wurtzite indium mononitride (P6₃mc, #186), substitutional silicon impurity at the indium site, defect charge of +1
functional: DFT (PBEsol)
remark: the host's gap nearly or wholly closes in this functional
Si–N stretching force constant for the nearest N atom: 9.2 eV/Å²
Si–N stretching force constant for the 2nd to 4th nearest N atoms: 8.2 eV/Å²